Calculated properties

D022 TaAl3, point defect Ag_Ta, 1 in every 9 substituted
functional: HSE06
energy of substitution: 2.44 eV